{"compound": "PZT 50/50 (Pb2ZrTiO6)", "space_group": "I4mm", "method": "vdW-DF-cx", "energy of formation [eV/atom]": -2.72}
{"compound": "TaNbMo2", "space_group": "Pmmm", "method": "GGA-PBEsol", "energy of formation [eV/atom]": -0.09}
{"compound": "InAlNSb", "space_group": "P-4m2", "method": "MACE-MPA-0 (machine-learned potential)", "energy of formation [eV/atom]": -0.13}
{"compound": "lead aluminate (PbAl2O4)", "space_group": "Ama2", "method": "GGA-PBEsol", "energy of formation [eV/atom]": -2.54}
{"compound": "Zr3WGe3Si5", "space_group": "P2", "method": "GGA-PBEsol", "remark": "doubtful: it includes the strain energy of another functional's geometry", "energy of formation [eV/atom]": -0.52}
{"compound": "Li5ClBr4", "space_group": "I4/mmm", "method": "r²SCAN", "remark": "doubtful: it includes the strain energy of another functional's geometry", "energy of formation [eV/atom]": -1.87}
{"compound": "In2GaAsSb2", "space_group": "P3m1", "method": "optB88-vdW", "energy of formation [eV/atom]": -0.14}
{"compound": "hafnium(IV) nitride (Hf3N4)", "space_group": "I-43d", "method": "PET-OMAD-S (machine-learned potential)", "energy of formation [eV/atom]": -1.56}